Na2Si2O5 in the amorphous state, reaction Na-O + H2O → Na-OH + H-O of one molecule with one Na-O bond, 3 typical bonds, averaged | r²SCAN+rVV10 (remark: barely checked against measurements; a learned potential made the glass; probably about 0.2 eV too low, to judge by coupled cluster on molecules; the search is unsure in glasses with a metal; many such bonds gave no path; at some sites the attacked bond doesn't fully break) | transition-state energy (relative to the free gas and the empty glass) 0.43 eV
NH3-induced splitting of the Si–N bond in a water-solvated silicon nitride cluster (Si(NHSiH3)2(OH)-NHSiH3), microsolvated by 3 extra waters, 1 mol/L etchant, associative route | r²SCAN-D4/SMD//B3LYP-D4 (remark: this method missed its lab check; in ωB97M-V/SMD it lies below a neighboring minimum, so is no barrier from that side) | Gibbs energy of the second transition state relative to the separated reactants (Si-N breaks, 25 °C) 77.6 kJ/mol
Sn-doped polar orthorhombic (Pca2_1) HfO2 with Sn on 6.25% of the cation sites and uncompensated vacancies on 1.56% of the O sites, fully relaxed, single Hf30Sn2O63 SQS | r²SCAN+rVV10 | effective coordination number of Sn 6.0 | mean bond length of Sn 2.202 Å | effective coordination number of Hf 6.7 | mean bond length of Hf 2.128 Å | effective coordination number of O 3.4 | mean bond length of O 2.129 Å
clean amorphous InGaZnO4 surface, C atom (in C6H18N3Ti; bonded to 3 H and N; one of 6 alike) of reacted Ti(NMe2)4 (split into C6H18N3Ti (on O and Zn) and C2H6N (on Ga)), surface concentration Γ = 0.86 nm⁻² | PBEsol ΔSCF on r²SCAN+rVV10 geometries (remark: its lab check passed, but had no case like this; one small patch, and a learned potential made the glass; other products may be lower) | core-level C 1s binding energy (from the vacuum level of the adsorbate-free surface, calibrated to one measured line) 291.68 eV
4H-SiC (P63mc) doped with bismuth to 1.3×10²¹ cm⁻³ (2.78% of the carbon sites), periodically repeated neutral dopants, h site coordinated by 4 Si, r2SCAN lattice constants of the pristine host, site symmetry 3m, no SOC | TASK on r²SCAN geometries (remark: not checked against measurements; another form is close in energy, and other methods may prefer it) | shift on doping of the lowest level into which the conduction band edge splits (majority spin) -0.469 eV | spectral weight of the lowest level into which the conduction band edge splits (majority spin) 55 % | shift on doping of the second-lowest level into which the conduction band edge splits (majority spin) 0.011 eV | spectral weight of the second-lowest level into which the conduction band edge splits (majority spin) 31 % | shift on doping of the third-lowest level into which the conduction band edge splits (majority spin) 1.039 eV | spectral weight of the third-lowest level into which the conduction band edge splits (majority spin) 7 %
non-crystalline Al2O3 with 7.2 surface OH groups per square nanometer, reaction [C6H6N]* + GaMe3 → Me* + [C6H6N]GaMe2 (GaMe3 = trimethylgallium) at a full inhibitor layer of aniline (bound by aniline + OH* → C6H6N* + H2O; 4.5 per nm²), surface cell area 1.11 nm², p = 10 Pa | transition-state theory on optB88-vdW//r²SCAN+rVV10 (remark: not checked against measurements; from a constrained structure, not a true saddle; one patch of a glass that a learned potential made; the slab has a lower form; with estimated vibrations) | log10 of the rate constant of the reaction from the adsorbed state in s⁻¹ (250 °C) -14.5
anatase TiO2 (I41/amd), interstitial F | DD-RSH-CAM (remark: the guest may have taken a host atom's site) | distance from the F atom to its nearest neighbour, Ti (charge +3) 2.05 Å | distance from the F atom to its nearest neighbour, Ti (charge +2) 2.05 Å | distance from the F atom to its nearest neighbour, Ti (charge +1) 2.06 Å
silicon (Fd-3m), decohesion at a (100) layer of phosphorus atoms substituting for silicon, P coverage 1.69 atoms nm⁻² or 1 per 4 primitive 1×1 cells, no net cell charge, cleavage through a 1.36 Å interlayer gap | r²SCAN (remark: not checked against measurements) | change in the rigid work of separation per P atom (from the pure crystal's) -1.81 eV | peak traction (in rigid separation) 31.9 GPa | relative change in the peak traction (from the pure crystal's) -5.4 %
ferroelectric o-phase (Pca21) HfO2 (001) layer between two grounded Ta-terminated TaN (111) contacts, NaCl-type TaN strained onto a film of 8 cation planes, sharp-interface monodomain model, polarization relative to the cubic CaF₂-type structure | r²SCAN+rVV10 (remark: not checked against measurements) | lower principal strain of the electrode to fit the film (positive if tensile) -3.1 % | higher principal strain of the electrode to fit the film (positive if tensile) -2.8 %
the reaction CH3NH2* → CH3* + NH2* on Ru/Si-terminated CsCl-type RuSi(110) | optB88-vdW//rev-vdW-DF2 (remark: the same calculation in rev-vdW-DF2 missed its lab check) | activation barrier from the adsorbed reactant 2.35 eV | energy of the transition state relative to the gas-phase reactant 1.19 eV
amorphous indium gallium zinc oxide with an atomic ratio of In:Ga:Zn = 4:1:1, In atom (bonded to 6 O; 3.76 Å from the defect) at an O vacancy holding one H (charge +1; as H on metal; the missing O was bonded to 3 In and 1 Zn; nearest metals Zn at 1.9 Å, In at 2.1 Å, In at 2.2 Å, In at 2.4 Å and In at 3.6 Å) | LAK on r²SCAN geometries (remark: such values missed their lab check, which had only other elements; a learned potential made the glass) | quadrupole coupling C_Q of ¹¹⁵In -290 MHz
purple plague (Fm-3m), interstitial C diffusion | PBEsol on rescaled r²SCAN geometries (remark: not checked against measurements) | migration barrier for diffusion in three dimensions (without zero-point energy) 0.72 eV | migration barrier for diffusion in three dimensions (with zero-point energy from r2SCAN) 0.67 eV
antipolar orthorhombic Pbca Hf0.5Zr0.5O2 with cation fractions of 6.25% lanthanum and 6.25% tantalum, fully relaxed, single Hf14Zr14La2Ta2O64 SQS | r²SCAN+rVV10 (remark: not checked against measurements) | shortest edge of the pseudocubic cell 5.050 Å | middle edge of the pseudocubic cell 5.101 Å | longest edge of the pseudocubic cell 5.255 Å
quartz (silica) (P3_221), Mg replacing Si neighboring H at an interstitial site, total magnetic moment 0 μB for q = +1 and 1 μB for q = 0, metastable configuration at q = 0 | HSE06 (remark: it has rearranged away from the named sites) | mass-weighted displacement ΔQ between the charge states (+1/0) 8.93 amu^½ Å | largest displacement of an atom between the charge states (+1/0) 0.97 Å
a-Ga-Zn-O (cation ratio Ga:Zn = 5:1), O atom (of a hydroxyl; neighbours Ga at 1.88 Å (which has 4 O), Ga at 2.00 Å (5 O); H at 0.975 Å; 0.97 Å from the defect) at interstitial H (charge -1; as a hydroxyl; nearest metals Ga at 2.4 Å, Ga at 2.6 Å, Ga at 2.6 Å, Ga at 2.8 Å and Zn at 2.8 Å) | r²SCAN ΔSCF (remark: a learned potential made the glass; it may ionize in a larger cell; metals trap two of the electrons, and in HSE06 such forms are almost never as stable as charge +1; includes a lasting rearrangement of the glass; without the cell's charged background, about 0.2 eV higher per unit of positive charge) | core-level O 1s binding-energy shift (relative to its element's mean in the defect-free film) 1.57 eV
gaseous AlHCl2, name: dichlorohydridoaluminium | B2GP-PLYP-D3(BJ)//ωB97X-D3(BJ) (remark: not checked against measurements) | adiabatic electron affinity 0.90 eV | anion vertical detachment energy 2.01 eV
scandium monosilicide(001) (Cmcm), axes: 4.0 × 9.9 × 3.7 Å | optB88-vdW//rev-vdW-DF2 (remark: not checked against measurements) | surface energy 1.5 J/m²
substrate-free HfO2 film with a thickness of 6 cation layers, cut parallel to the (001) plane of the polar Pca21 crystal, polar axis ∥ c, per 1×2 cell of 52 Å²: 2 OH⁻ on the positive face, 2 H⁺ on the negative face, 2 Dy-for-Hf substitutions, 1 O vacancy, with Dy in the surface cation layer at the negative end of the polarization | one-shot HSE06 on r²SCAN+rVV10 orbitals and geometries (remark: not checked against measurements; sensitive to the arrangement of H; the k-mesh can miss a band edge; 4f levels left out) | ionisation energy (polarization's positive face) 7.63 eV | ionisation energy (polarization's negative face) 6.65 eV | electron affinity (polarization's positive face) 2.64 eV | electron affinity (polarization's negative face) 1.66 eV | calculated band gap (counting any surface states) 5.0 eV
bare (110) face of RuAl, C atom (bonded to 2 H and 2 C) of intact adsorbed CpH, surface concentration Γ = 1.00 nm⁻² | r²SCAN+rVV10 | bond length C-H 1.10 Å | bond length C-C 1.52 Å | height above the adsorbate-free surface's top heavy atom 2.7 Å
the transition state of the gas-phase ligand exchange Ni(acac)2 + AlH3 → NiH(acac) + AlH2(acac), triplet path, step 2 of 2; acac: acetylacetonate | ωB97X-D3(BJ) | Ni-O distance (bond that the reaction breaks) 2.09 Å | Ni-O Mayer bond order (bond that the reaction breaks) 0.27 | Al-H distance (bond that the reaction breaks) 1.71 Å | Al-H Mayer bond order (bond that the reaction breaks) 0.58 | Ni-H distance (bond that the reaction forms) 1.72 Å | Ni-H Mayer bond order (bond that the reaction forms) 0.41
amorphous indium gallium zinc oxide with an atomic ratio of In:Ga:Zn = 2:1:2, O atom (neighbours Zn at 2.05 Å (which has 4 O), In at 2.16 Å (5 O), In at 2.32 Å (5 O), In at 2.32 Å (5 O)), defect-free, melt-quenched sample 1, broadened by 1 eV, energy scale aligned to the experimental peak of ZnO | r²SCAN with a full core hole (remark: such values missed their lab check; a learned potential made the glass) | peak energy of the O K-edge absorption (5th of 5 peaks) 545.6 eV
uncovered (111) face of iridium, C atom (bonded to 3 H and Pt; C-Pt 2.05 Å) of intact adsorbed Pt(MeCp)Me3, surface concentration Γ = 0.98 nm⁻² | PBEsol ΔSCF on r²SCAN+rVV10 geometries (remark: not checked against measurements; a charge-transfer final state, so the main line may lie higher) | core-level C 1s binding-energy shift (relative to C bonded to 3 H and Pt in gaseous Pt(MeCp)Me3, after adding the adsorbate-free surface's work function) 0.34 eV
gaseous SiH3(CH2SiMe3)⁺, doublet, cation of: (trimethylsilylmethyl)silane | ωB97X-D3(BJ) | zero-point energy 4.416 eV
bare Cu(111), ordered monolayer of the phosphonic acid C6H7O3P (R-PO(OH)2 → RPO3* + H2, R = phenyl) | optB88-vdW on rev-vdW-DF2 geometries (remark: not checked against measurements; a small difference, which magnifies errors; at one density or more, includes a rearrangement of the surface; at one density or more, without spin, though the layer may be magnetic) | reaction energy per added molecule (on going from 4.55 to 5.21 per nm², negative if favourable) 5.4 eV